Task: estimate the r²SCAN+rVV10 result for a Cl atom (bonded to 3 Mo of the surface) of reacted HfCp2Cl2 (split into C10H9ClHf (on Mo), H (on Mo) and Cl (on Mo)) on clean Mo(110) surface (surface coverage 0.89 nm⁻²) (remark: other products may be lower).
Answer: shortest bond length Cl-Mo (to the surface) 2.50 Å, longest bond length Cl-Mo (to the surface) 2.63 Å and height above the adsorbate-free surface's top heavy atom 2.0 Å